## VSn4 (No. 121), +1% uniaxial strain parallel to [100]
DFT (r2SCAN) results
remark: doubtful
largest on-site spin moment: 1.950 μ_B

## Co2Ga2S5 (No. 194), cell parameters taken from Fe2Ga2S5
hybrid DFT (HSE06) results
net magnetization: 0.22 μB/atom

## InB3PBi3 (No. 25)
PET-OMAD-S (machine-learned potential) results
bulk modulus B_0: 69 GPa

## GaAl2As3 (No. 156), cell parameters taken from GaAl2P3
GLLB-SC results
conduction-band effective mass: 0.31 m_e